When a neutral O interstitial in Hf8C4N3 (C2/m) (30-atom cell) is calculated with v2-sregTM, the density of states within about 0.4 eV of the Fermi level is 0.236 states/eV per atom.
We ran PBEsol on CaCuP2 (Cmcm) and found that its density of states within about 0.2 eV of the Fermi level is 0.251 states/eV per atom.
We ran PBEsol on AuBaGe$_{2}$Mg (F222, No. 22) (remark: doubtful: it relaxed to a cell whose proportions differ from the given one's by over 8%) and found that its density of states within about 0.4 eV of the Fermi level is 0.271 states/eV per atom.
When a tin dopant on a titanium site in MnTe$_{4}$Ti (P$\bar{3}$m1, No. 164) (substituted fraction x = 1/4) is calculated with HSE06, the largest spin moment on one atom is 4.050 μB.
We ran r²SCAN+D3(BJ) on neutral antisite sulfur on the selenium sublattice in NbS$_{2}$Se$_{2}$Sn (P$\bar{3}$m1, No. 164) (24-atom simulation cell) and found that its mean outward shift of the defect site's first shell of neighbours is -0.042 Å and its largest shift of a host atom is 0.043 Å.
We ran HSE06 on a neutral copper vacancy in BiCu$_{2}$Sc$_{2}$ (P4/mbm, No. 127) (30-atom simulation cell) and found that its density of states within about 0.4 eV of the Fermi level is 0.405 states/eV per atom.
When the (100) surface of Ni6SbTe2 (I4mm) (7.5 Å film) is calculated with r2SCAN, the surface energy is 1.1 J/m2.
We ran r2SCAN on Al$_{9}$Mn$_{3}$Si (P6$_{3}$/mmc, No. 194) and found that its lattice constant a is 7.461 Å and its lattice constant c is 7.693 Å. Experimentally, Al9Mn3Si (P63/mmc) has a = 7.5, c = 7.772 Å (β, hexagonal).
When the (11$\bar{2}$0) surface plane of CoPdPt$_{2}$ (R$\bar{3}$m, No. 166) (film 5.4 angstroms in thickness) is calculated with HSE06, the net moment is 0.9 μB/atom.
When a neutral nickel vacancy in Mo$_{7}$Ni (Im$\bar{3}$m, No. 229) (molybdenum-rich, 32 atoms/cell) is calculated with TM (remark: doubtful: it includes the strain energy of another functional's geometry), the defect formation energy is 3.4 eV.
When Co2CuAl2 (Fmmm) is calculated with r2SCAN, the density of states within about 0.4 eV of the Fermi level is 0.594 states/eV per atom, the spin polarisation near the Fermi level is -53.32 % and the largest spin moment on one atom is 1.497 μB.
We ran r2SCAN on a niobium dopant on a germanium site in GeS$_{2}$ (I$\bar{4}$2d, No. 122) (substituted fraction x = 1/10) and found that its net spin moment of the cell is 1 μB and its largest spin moment on one atom is 0.538 μB.
We ran LDA on CuGe (P6$_{3}$/mmc, No. 194) and found that its density of states within about 0.2 eV of the Fermi level is 0.336 states/eV per atom and its mean Fermi velocity is 11.05 10⁵ m/s.
We ran r2SCAN on Mo$_{5}$Nb$_{2}$Ti (I4/mmm, No. 139) and found that its density is 9.168 g/cm³, its mean distance to the nearest neighbour is 2.758 Å, its lattice constant a is 6.369 Å, its lattice constant c is 6.370 Å, its mean distance from Ti to its 8 nearest neighbours is 2.758 Å and its mean distance from Nb to its 8 nearest neighbours is 2.758 Å.
We ran PBEsol on AgO$_{4}$S (I$\bar{4}$, No. 82) and found that its volume is 14 Å³/atom.
We ran PET-OMAD-S (machine-learned potential) on Ta substituting for Nb (11-fold site) in Nb5Si3 (Fmmm) (1 in 20) and found that its substitution energy is 0.1 eV.
We ran HSE06 on a cadmium dopant on a mercury site (site 2 of 2) in BeHg$_{3}$Te$_{4}$ (I$\bar{4}$2m, No. 121) (substituted fraction x = 1/12) and found that its theoretical widest gap near the Fermi level is 0.885 eV and its theoretical gap between filled and empty levels is 0.885 eV.
We ran HSE06 on the (010) surface plane of BiGaO$_{4}$ (Cmmm, No. 65) (film 10.1 angstroms in thickness) and found that its ionization energy is 8.8 eV.
When a boron dopant on a carbon site in CHf$_{2}$Zn (P6$_{3}$/mmc, No. 194) (substituted fraction x = 1/8) is calculated with PBEsol, the density of states within about 0.4 eV of the Fermi level is 0.628 states/eV per atom.
We ran r²SCAN+SOC on La4Au2Ag3 (P-3m1) and found that its density of states within about 0.2 eV of the Fermi level is 0.736 states/eV per atom.
When the (0001) surface plane of Au$_{2}$Ga$_{2}$Sn (P6$_{3}$/mmc, No. 194) (film 19.1 angstroms in thickness) is calculated with PBEsol, the surface energy is 0.8 J/m2.
When BeZn2CdSeTe3 (Cm) is calculated with PET-OMAD-S (machine-learned potential), the energy of formation is -0.4 eV/atom.
When neutral antisite calcium on the nickel sublattice (site 2 of 4) in Ca$_{3}$Ni$_{8}$Y (Cm, No. 8) (36-atom simulation cell) is calculated with r2SCAN, the density of states within about 0.4 eV of the Fermi level is 0.743 states/eV per atom.
We ran HSE06 on the (110) surface plane of Rh$_{3}$W$_{2}$Zn (P4/mmm, No. 123) (film 5.9 angstroms in thickness) and found that its density of states within about 0.2 eV of the Fermi level is 0.522 states/eV per atom.
We ran HSE03 on AgZn$_{2}$Zr (P4/mmm, No. 123) and found that its density of states within about 0.4 eV of the Fermi level is 0.474 states/eV per atom.
When the (100) surface plane of Cu$_{2}$FePt (I$\bar{4}$m2, No. 119) (film 7.4 angstroms in thickness) is calculated with HSE03, the density of states within about 0.2 eV of the Fermi level is 0.293 states/eV per atom, the spin polarisation near the Fermi level is -12.65 % and the largest spin moment on one atom is 3.524 μB.
We ran r2SCAN on the (10-10) surface of Zr2TiAl3 (P63/mmc) (9.3 Å film) and found that its mean distance to the nearest neighbour is 2.786 Å, its distance between the film's outermost nuclei is 8.155 Å and its shortest distance between two atoms is 2.584 Å.
We ran HSE06 on Cu substituting for Ru in SrRuGe3 (I4mm) (1 in 5) (remark: doubtful: it includes the strain energy of another functional's geometry) and found that its substitution energy is 0.3 eV.
We ran PBEsol on a gallium dopant on a boron site in B$_{2}$CrMg$_{2}$Rh$_{5}$ (P4/mbm, No. 127) (substituted fraction x = 1/8) (remark: not the ground state) and found that its density of states within about 0.4 eV of the Fermi level is 0.530 states/eV per atom, its spin polarisation near the Fermi level is 48.04 %, its net spin moment of the cell is 7.097 μB and its largest spin moment on one atom is 1.974 μB.
We ran HSE06 on CdPb$_{2}$SeTe$_{2}$ (P3m1, No. 156) (remark: doubtful) and found that its mean electron mass is 0.20 m_e.
When MoN$_{2}$Ti$_{3}$ (C2/m, No. 12) is calculated with HSE06, the density of states within about 0.4 eV of the Fermi level is 0.374 states/eV per atom.
We ran HSE06 on Ag$_{2}$AlGaO$_{4}$ (I$\bar{4}$, No. 82) and found that its theoretical widest gap near the Fermi level is 2.003 eV and its theoretical gap between filled and empty levels is 2.003 eV.